Computed values

Compound & Space group & System & Theory & Remark & Bulk modulus [GPa] \\
\hline
AgCuFe2O4 & P-6m2 & - & SevenNet-l3i5 (machine-learned potential) & - & 134 \\
CaYPTe & R3m, #160 & in the unit cell of CaLaPTe & DFT (r2SCAN) & - & 39 \\
SiP & R3m, #160 & - & rVV10 & - & 43 \\
MgZnSeTe & R3m & - & DFT-PBEsol & - & 46 \\
MnFe4Pt3Pd4 & Pmmm & on the lattice of MnFe4Pt3Ni4 & DFT-PBEsol & - & 340 \\
BaCaPBr & R-3m & - & SevenNet-0 (machine-learned potential) & - & 26 \\
Hf4FeIr3 & I4/mmm, #139 & - & DFT-PBEsol & doubtful: the result may have an error that comes from the set-up or the analysis & 185 \\
CoPtNi6Si8 & Pm, #6 & - & PET-OMat-S (machine-learned potential) & - & 170 \\
InBiS2 & C2/m, #12 & - & SevenNet-0 (machine-learned potential) & - & 43 \\
Cr3Co4Sn2 & P-3m1 & - & PET-OMat-S (machine-learned potential) & not the ground state & 159 \\
IrCu2Al4 & Cmmm, #65 & - & DFT-PBEsol & - & 147 \\
Ti5Pb4 & I4/mmm, #139 & - & MACE-MPA-0 (machine-learned potential) & - & 88 \\
TiAlCo2 & P4/mmm, #123 & - & DFT-PBEsol & - & 193 \\
Mg4La4CdHg3In4 & P-43m, #215 & in the unit cell of Mg4La4Zn3CdIn4 & DFT (r2SCAN) & - & 65 \\
Ca2Ir4ZnGa3 & P-4m2, #115 & - & DFT-PBEsol & - & 131 \\
Sn3CdS4 & Pm-3m, #221 & in the unit cell of Sn3ZnS4 & DFT (r2SCAN) & - & 75 \\
Sn2Si4C3Ge3 & Pmm2, #25 & - & MACE-MPA-0 (machine-learned potential) & - & 98 \\
Hf8Ru3Au & P4/mmm, #123 & - & hybrid DFT (HSE06) & - & 152 \\
MnGaAl2 & I4/mmm, #139 & - & MACE-MPA-0 (machine-learned potential) & - & 92 \\
Ga2Al4P5As & Cm & - & GFN1-xTB (tight binding) & - & 66 \\
RhAl2 & Fm-3m, #225 & - & DFT (r2SCAN) & - & 136 \\
LiAgAl2Se4 & I-4 & on the lattice of LiAgGa2Se4 & hybrid DFT (HSE06) & - & 45 \\
NaLi2Ba3SbBi2 & Ima2, #46 & - & SevenNet-l3i5 (machine-learned potential) & - & 27 \\
Pb3CdSeTe3 & Cm & - & GFN1-xTB (tight binding) & - & 72 \\